Within HSEsol, ZnGe4Te5 (space group P3m1) is found to have a calculated minimum direct band gap of 1.22 eV, a ρ of 6.16 g/cm^3 and an energy relative to competing phases of 37 meV/atom.
AlInTe2 (space group I4/mcm) was studied in DFT-HSE06, where its calculated minimum direct band gap equals 0.26 eV.
Ca2Ba3Ge2N6 (space group C2/m) was studied in DFT-HSE06, where its calculated minimum direct band gap equals 2.86 eV.
HfRa2Si2O8 (space group P4bm) was studied in DFT-HSE06, where its calculated minimum direct band gap equals 5.99 eV and its calculated electronic band gap E_g with SOC included equals 5.79 eV.
NF3 (space group R3c) was studied in DFT-HSE06, where its calculated minimum direct band gap equals 9.05 eV.
MoO2 (space group P6_3/mmc) was studied in DFT-HSE06, where its calculated minimum direct band gap equals 2.20 eV.
Hf2YRbO6 (space group C2/m) was studied in r2SCAN0, where its calculated minimum direct band gap equals 6.95 eV, its ρ equals 6.49 g/cm^3 and its energy relative to competing phases equals 40 meV/atom.
RuYO4 (space group P2_1/c) was studied in DFT-HSE06, where its calculated minimum direct band gap equals 1.89 eV.
Within r2SCANh, Al2AsP (space group P-4m2) is found to have a calculated minimum direct band gap of 2.28 eV, a calculated electronic band gap E_g with SOC included of 1.98 eV, a ρ of 3.08 g/cm^3 and an energy relative to competing phases of 8 meV/atom.
Tl4Si2Te5Se (space group P-1) was studied in DFT-HSE06, where its calculated minimum direct band gap equals 1.05 eV.
orthorhombic YLaO3 was studied in DFT-HSE06, where its calculated minimum direct band gap equals 6.36 eV, its ρ equals 6.04 g/cm^3 and its energy relative to competing phases equals 31 meV/atom.
PbTl4O3 (space group Cm) was studied in DFT-HSE06, where its calculated minimum direct band gap equals 0.73 eV.